Calculated properties

Formula & Case & Theory & ¹³C Fermi contact term a [MHz] & ¹³C anisotropic hyperfine parameter b (A∥ = a + 2b) [MHz] & Spin density integrated over the atom's Voronoi cell [electrons] \\
\hline
diamond (C) & Sn-vacancy complex (SnC–VC), charge 0, spin 1, about D3d symmetry, nucleus: C with 4 C at 1.54 to 1.55 Å, 2.41 Å from the atom with the most spin, mean of 6 alike & PBEsol on HSE06 geometries & 5.74 & 1.19 & 0.017 \\
3C-SiC & Ag incorporated on the Si sublattice (AgSi), 3C polytype, charge -2, spin 1/2, about C3v symmetry, nucleus: C with 4 Si at 1.87 to 1.91 Å, 2.9 Å from the atom with the most spin, mean of 3 alike & DD-PBE0 on HSE06 geometries & 14.2 & 3.39 & 0.031 \\